Calculated properties

At the r2SCANh level, Ta8Mg15PbN24 (P1) shows an E_f of -1.2 eV atom⁻¹.
At the r2SCAN+U level, Ca2Co2O5 (Pbcm) shows an incompressibility of 132 GPa.
According to r2SCAN meta-GGA, the (10-11) surface of Ba3NiRu2O9 (P63/mmc) (remark: may be polar) has an E_surf of 1.0 J m-2.
At the r2SCAN+rVV10 level, a (301) slab of CuK2Cl5 (I4mm) shows an E_surf of 0.2 J m-2.
According to r2SCAN meta-GGA, the (104) surface of Sr2Zn5Si3 (P4mm) has an E_surf of 1.0 J m-2.
At the r2SCAN+rVV10 level, TiSc4N4 (I4/m) shows an incompressibility of 182 GPa.
At the HSE06 hybrid DFT level, Al2BiP (P-4m2) shows a computed smallest direct band-gap energy Eg,dir of 0.75 eV and a computed band gap in the presence of spin-orbit coupling of 0.09 eV.
At the r2SCAN meta-GGA level, Pd2Zr4N (Fd-3m) shows a volume of 17 Å³ per atom.
According to HSE06 hybrid DFT, Ba2S3 (I41md) has an E_f of -1.8 eV atom⁻¹.
At the r2SCAN+U+rVV10 level, a (10-11) slab of 2H delafossite AlAuO2 (remark: may be polar) shows an E_surf of 1.6 J m-2.
At the G₀W₀@r2SCAN level, B3 magnesium monosulfide shows a quasi-particle gap from single-shot GW of 5.57 eV.
According to HSE06 hybrid DFT, La2Al4O9 (Pbam) has a computed bandgap of 5.3 eV.
According to r2SCAN+rVV10, SnZrO4 (Cmmm) has an elastic shear modulus of 98 GPa and a modulus of elasticity of 254 GPa.
At the r2SCAN meta-GGA level, La3GaOS5 (Pnma) shows an incompressibility of 76 GPa.
According to r2SCAN with spin-orbit coupling, Mg3Te2Se (Cmc21) has a valence-band-edge spin splitting calculated with r²SCAN of 0.000 meV, a VBM k-linear spin-splitting strength (r2SCAN+SOC) of 0.14 eV Å, a proportion of Rashba-type spin texture at the VB edge calculated with r²SCAN of 65 %, a r2SCAN share of the spin texture along one axis near the VBM of 98 % and a r²SCAN-calculated overall uniaxial share of spin polarisation at the valence band edge of 94 %.
According to HSE06 hybrid DFT, Y3ScO6 (Ia-3) has a volume of 14 Å³ per atom.
According to derived from a search for surface states (r2SCAN), Ga8O18B4 (Cm) has a fraction of the bulk semilocal band gap retained at the surface of 89 %.
Experimentally, TiFeSi (ordered Fe2P-type superstructure, orthorhombic, Ima2) has a density of 5.51 g/cm³ (X-ray density). According to r2SCAN meta-GGA, TiFeSi (Pnma) has a ρ of 5.45 g/cm^3, an energy relative to the most stable decomposition products of -33 meV atom⁻¹, a cohesive energy of the solid of 5.32 eV atom⁻¹ and a density of states at the Fermi level of 0.25 per eV per atom.
According to r2SCAN+U, Ti8O13 (R-3) has an elastic shear modulus of 67 GPa and a modulus of elasticity of 176 GPa.
According to the study of doping limits (r2SCAN, against HSE06's band edges), HgBeTe2 (I-42d) has an n-type doping limit (E_CBM − EF) of 0.65 eV, a p-type doping limit above the VBM of -0.48 eV and a doping limit (lesser of n-type and p-type) of -0.48 eV.
At the r2SCAN meta-GGA level, a (100) slab of sulvanite-type NbCu3Te4 shows a valence band maximum below the vacuum level of 4.5 eV.
According to HSE06 hybrid DFT, aragonite (calcium carbonate) has a computed bandgap of 6.2 eV.
When V3O5 (P2/c) is measured, the formation enthalpy is -1933 kJ/mol (298 K). At the HSE06 hybrid DFT level, V3O5 (P2/c) shows an E_f of -2.7 eV atom⁻¹.
At the r2SCAN+U level, Cr2AlBa2F11 (P32) shows a volume of 14 Å³ per atom.
At the DFT (PBEsol) level, Ti2GeSi (P21/m) shows an E_f of -0.8 eV atom⁻¹.
At the r2SCANh level, Ga8Zn15MgAg8S32 (I-4) shows a computed band gap in the presence of spin-orbit coupling of 2.74 eV, a ρ of 4.35 g/cm^3 and an energy relative to the most stable decomposition products of 10 meV atom⁻¹.
At the r2SCAN meta-GGA level, a (110) slab of GaY2Ge2 (Immm) shows an E_surf of 1.0 J m-2.
At the r2SCAN meta-GGA level, Ti8NH2 (P-3m1) shows an A({0001})/A_total from the Wulff construction of 12.9 %.
According to r2SCAN meta-GGA, ZrNb3C4 (R-3m) has an elastic shear modulus of 206 GPa and a modulus of elasticity of 499 GPa.
According to r2SCAN meta-GGA, Ta2TiN (P4/nmm) has a magnetic moment per atom of 0.0 μB/atom.
According to r2SCAN meta-GGA, the (11-20) surface of Sc3Fe7B2 (R-3m) has an E_surf of 2.4 J m-2.
At the r2SCAN+rVV10 level, SnCdAsP (I212121) shows a magnetic moment per atom of 0.0 μB/atom.